Simulation summary

V₄GaGe [P4/mmm, #123] by PET-OMat-S (machine-learned potential) -> bulk modulus K 165 GPa
Cu₄ZnAl [C2/m, #12], (010) facet, 5.2 Å film by DFT-PBEsol -> surface energy 1.73 J/m2
BaPd₂Sn₂ [P4/nmm, #129], (100) facet, 7.1 Å film by DFT-PBEsol -> N(E) within ~0.2 eV of EF 0.762 states/eV per atom
Hf₂TaS₅Te [P3m1, #156], Nb_Hf defect (6-fold site), 1 in 8 by rVV10 -> N(E) within ~0.4 eV of EF 0.437 states/eV per atom
cinnabar-type CdTe [P3121], Mo substituting for Cd, 1 in 12 by DFT-r2SCAN -> lattice parameter a 4.433 Å, lattice constant c 10.53 Å, average distance from the dopant site to its 4 nearest neighbors 2.868 Å, per-atom volume change ΔV/V0 -4.601 %
Sc4Ag2LiMg [Amm2] by DFT-PBEsol -> N(E) within ~0.4 eV of EF 1.079 states/eV per atom
CaMgSb₂, (100)-oriented slab, about 9 Å thick ({100} on the underlying tetragonal axes), with Zn for the outermost Mg by DFT-PBEsol -> ionisation energy 4.20 eV
Zr₂CoGe₂ [C2/m, #12], Hf_Zr defect (15-fold site), 25% Hf by DFT-r2SCAN -> lattice parameter a 9.865 Å, lattice constant b 3.959 Å, lattice constant c 9.608 Å, average distance from the dopant site to its 15 nearest neighbors 3.026 Å, per-atom volume change ΔV/V0 -0.809 %
HfTa₃Mn₈ [P3m1, #156], Co_Mn defect (site 4 of 4), 4.17% Co by r2SCAN+rVV10 (remark: doubtful) -> maximum site-projected spin moment 2.749 μB
UB₁₂ [Fm-3m, #225], (001) facet, 3.7 Å film by DFT-HSE06 -> workfunction 5.13 eV [lab value: UB12 (Fm-3m): work function = 2.89 eV (extrapolated to 0 K from linear high-temperature dependence)]
BaAs₂P [C2/m, #12] by PET-OMat-S (machine-learned potential) -> Voigt–Reuss–Hill shear modulus 19.32 GPa, E_Hill 49.24 GPa, νH 0.274, polycrystalline longitudinal sound velocity 3.610 km/s, shear sound speed (polycrystalline) 2.014 km/s, Debye temperature derived from elastic moduli 220.6 K
NaSnGaF₆ [P312, #149] by TASK -> calculated maximum gap around the Fermi energy 5.630 eV, calculated ε(lowest unoccupied) − ε(highest occupied) 5.630 eV
Ge₆S₃SeTe₂ [Pm, #6], neutral V_Se defect, 48-atom cell, from the pure elements by DFT-HSE06 (remark: doubtful: it includes the strain energy of another functional's geometry) -> formation energy 1.97 eV
MgHgPb₂S₂Se₂ [P2/m, #10] by DFT-PBEsol -> mean separation ⟨d⟩ between mercury and its 6 closest neighbors 2.821 Å
Rb₇KH₂Cl₂Br₄ [Cm, #8] by PET-OMat-S (machine-learned potential) -> enthalpy of formation -1.48 eV atom⁻¹
Mg₄PdZn₂ [R-3m, #166], (0001) facet, 21.6 Å film by DFT-r2SCAN -> N(E) within ~0.2 eV of EF 0.332 states/eV per atom
Mn₂CoNi [C2/m, #12] by DFT (LDA) -> N(E) within ~0.4 eV of EF 1.369 states/eV per atom
ordered Si₀.₅Ge₀.₂₅Sn₀.₂₅ [I2₁2₁2₁, #24] by revPBE0 -> calculated maximum gap around the Fermi energy 1.471 eV, calculated ε(lowest unoccupied) − ε(highest occupied) 1.471 eV
Cs₂MgCrH₆ [P-3m1, #164] by SCAN+rVV10 -> enthalpy of formation -0.29 eV atom⁻¹
AcOCl [P4/nmm, #129], (100) facet, 6.3 Å film by DFT-HSE06 -> calculated Eg^dir 4.921 eV
Ni3Fe [R-3m], (11-20) surface, 3.7 Å film by HSE12s (remark: doubtful: it includes the strain energy of another functional's geometry) -> surface energy 1.28 J/m2
V₅Mn₆Ga [C2/m, #12], Sn_V defect (site 2 of 3), 1 in 10 by r2SCAN+rVV10 (remark: doubtful) -> N(E) within ~0.4 eV of EF 0.450 states/eV per atom, spin polarization near the Fermi level 15.02 %, total magnetization of the cell 15.09 μB, maximum site-projected spin moment 3.280 μB
AgAu₅Cu [Imm2, #44] by DFT-PBEsol -> average volume per atom 16.2 Å3/atom
KNa₂YCl₆ [R-3, #148] by DFT-HSE06 -> conduction-band effective mass 0.48 mₑ
SnHgS2 [P-3m1], (11-20) surface, 5.4 Å film by DFT-r2SCAN -> surface energy 0.45 J/m2
UO₂F₂ [R-3m, #166], 2D sheet, 2 layers by HISS+SOC -> calculated band gap 5.99 eV
Cs₂TeCl₄I₂ [I4/mmm, #139], neutral I_Te defect, 36-atom cell, from the pure elements by mBEEF (remark: doubtful: it includes the strain energy of another functional's geometry) -> formation energy 2.91 eV
Pb₂SnSeTe₂ [P3m1, #156], (11-20) facet, 8.9 Å film by DFT-PBEsol -> EA 3.92 eV
Cs4N6BrCl [Cmmm] by DFT-PBEsol -> average volume per atom 26.0 Å3/atom
Pt₇Ag₂ [P-31m, #162], (0001) facet, 20.7 Å film by SCAN+rVV10 -> workfunction 5.81 eV
Sc₄RhNi₂ [R-3m, #166], (0001) facet, 21.6 Å film by TASK -> workfunction 2.14 eV
SrCaMg₄Al₄N₈ [P1, #1] by DFT-r2SCAN -> calculated band gap 2.99 eV